{"compound": "(0001)-oriented β-Si3N4 with surface concentrations of 6.0 × 10¹⁴ NH2/cm² and 6.0 × 10¹⁴ NH/cm²", "system": "N atom (in a molecule with no bond to the surface; bonded to N and C) of intact adsorbed benzotriazole, coverage 0.67 per nm²", "method": "r2SCAN ΔSCF on r2SCAN+rVV10 geometries", "remark": "its lab check passed, but had no case like this", "N 1s initial-state shift vs. the substrate line [eV]": 2.37}
{"compound": "clean (100) surface of TiN", "system": "N atom (bonded to 2 C and Hf, and to Ti of the surface; N-C 1.47 Å, N-Hf 2.16 Å, N-surface Ti 2.29 Å) of intact adsorbed HfCp(NMe2)3, coverage 0.86 per nm²", "method": "r2SCAN ΔSCF on r2SCAN+rVV10 geometries", "remark": "not checked against measurements", "initial-state part of the N 1s shift (relative to N bonded to 2 C and Hf in gaseous HfCp(NMe2)3, a mean over 3 such atoms, after adding the adsorbate-free surface's work function) [eV]": 1.33}
{"compound": "clean (10-10) surface of AlN", "system": "surface N atom (bonded to 2 Al, and to Mo of the adsorbate; 0.2 Å above the adsorbate-free surface's top heavy atom) beside reacted MoF6 (split into F4Mo (on Al and N) and 2 × F (on Al)), coverage 1.08 per nm²", "method": "r2SCAN ΔSCF on r2SCAN+rVV10 geometries", "remark": "its lab check passed, but had no case like this; other products may be lower", "N 1s initial-state shift vs. the substrate line [eV]": 2.56}
{"compound": "SiO2 (amorphous, Si-CH3 coverage 4.1 nm⁻²)", "system": "N atom (bonded to O and Si of the surface) of adsorbed atomic N, coverage 0.69 per nm²", "method": "r2SCAN ΔSCF on r2SCAN+rVV10 geometries", "remark": "not checked against measurements; one small patch, and a learned potential made the glass; at best metastable, as a reacted form is lower; a bond of the surface opens; about the mean of a spin-split line", "initial-state component of the N 1s binding energy shift with respect to N coordinated by 3 H atoms in gaseous NH3 [eV]": 1.58}
{"compound": "bare GaAs(110)", "system": "N atom (in FN; bonded to F, and to As and Ga of the surface) of reacted NF3 (split into FN (on As and Ga) and 2 × F (on Ga)), coverage 0.74 per nm²", "method": "r2SCAN ΔSCF on r2SCAN+rVV10 geometries", "remark": "not checked against measurements; other products may be lower", "initial-state component of the N 1s binding energy shift with respect to N coordinated by 3 F atoms in gaseous NF3 [eV]": -4.64}
{"compound": "Al2O3/GaN(0001) stack", "system": "N atom (bonded to 3 Ga at 1.84 to 1.87 Å; 2.0 Å from the defect's centre; 4.2 Å into the GaN from the interface at the Ga face (0001) of GaN) at a Ga vacancy (charge +2; spin moment 1 μB; 3.4 Å into the GaN from the interface at the Ga face (0001) of GaN) in a stack", "method": "PBEsol ΔSCF on HSE06 geometries", "remark": "atoms' shifts narrowly missed their lab check; one small model of the interface; the glass has partly ordered; includes a wider rearrangement of the stack; atoms move off their sites; not converged with the cell's size", "N 1s core-level shift in the initial-state approximation, with respect to the same atom in the absence of the defect [eV]": -1.02}
{"compound": "Si4O5N2/Si(001) interface", "system": "N atom (bonded to 3 Si at 1.75 to 1.88 Å; 2.9 Å from the defect's centre; 2.0 Å into the amorphous Si4O5N2 from the interface) at an N vacancy (charge 0; spin moment 1 μB; 1.6 Å into the amorphous Si4O5N2 from the interface) in a stack", "method": "PBEsol ΔSCF on HSE06 geometries", "remark": "atoms' shifts narrowly missed their lab check; one small model of the interface; the carrier is trapped on other atoms nearby", "N 1s core-level shift in the initial-state approximation, relative to the average for atoms inside the amorphous Si4O5N2 in the absence of the defect [eV]": 0.76, "total minus initial-state N 1s BE shift, both measured from the mean line inside the amorphous Si4O5N2 with the defect absent [eV]": -0.73}